{"formula": "Ba3BiAs", "sg": "P2_1/c, no. 14", "xc": "r²SCAN+rVV10", "energy separation ΔE to the next valence band [eV]": 0.00}
{"formula": "Sr2HfSnO6", "sg": "Fm-3m", "xc": "r²SCAN with spin–orbit coupling", "r2SCAN gap with SOC [eV]": 4.86}
{"formula": "La2Pd4InGe3", "sg": "P-4m2", "xc": "r2SCAN", "reflectance at a wavelength of 450 nm [%]": 39, "reflectance at a wavelength of 550 nm [%]": 52, "reflectance at a wavelength of 633 nm [%]": 52, "reflectance at a wavelength of 650 nm [%]": 53}
{"formula": "Zr2Ti3Ir", "sg": "R-3m, no. 166", "xc": "r2SCAN", "V/N [Å³/atom]": 18}
{"formula": "CaNb2O4", "sg": "Pbcm", "xc": "r2SCAN", "main component Vzz of the EFG tensor at Ca [×10²¹ V/m²]": -4.46, "(Vxx − Vyy)/Vzz at the Ca site": 0.58, "magnitude of the Ca quadrupole coupling constant [MHz]": 4.40, "highest-frequency Ca NQR line [MHz]": 0.911}
{"formula": "ordered Mg0.5Cd0.5SiAs2", "sg": "I-4, no. 82", "xc": "r2SCAN", "average partial charge on magnesium by Bader partitioning [e]": 1.60, "average partial charge on cadmium by Bader partitioning [e]": 0.57, "average partial charge on silicon by Bader partitioning [e]": 1.36, "average partial charge on arsenic by Bader partitioning [e]": -1.22}
{"formula": "LiPd5Tl2", "sg": "I4/mmm, no. 139", "xc": "r2SCAN", "nearest-neighbour bond length d(Li–Pd) [Å]": 2.82, "nearest-neighbour spacing d(Pd–Pd) [Å]": 2.82, "nearest-neighbour bond length d(Pd–Tl) [Å]": 2.82}
{"formula": "Y5Sc", "sg": "Cm, no. 8", "xc": "r2SCAN", "number of electrons outside the atoms per formula unit": 0.48}
{"formula": "IrPdPt", "sg": "P3m1", "xc": "r2SCAN", "real dielectric function ε1(633 nm)": -26, "imaginary part of the dielectric function at 633 nm": 22}
{"formula": "K2Ce2SnSe6", "sg": "C2/m, no. 12", "xc": "HSE06", "calculated energy gap [eV]": 1.1}
{"formula": "Nb3Mo2Au", "sg": "P4/mmm", "xc": "r2SCAN", "nearest-neighbour bond length d(Nb–Mo) [Å]": 2.73, "nearest-neighbour bond length d(Nb–Au) [Å]": 2.88}
{"formula": "CaAu6In2", "sg": "C2/m, no. 12", "xc": "r2SCAN", "bandwidth of hyperbolic dispersion [eV]": 0.00, "mean imaginary part of the interband dielectric function from 800 to 2500 nm": 53}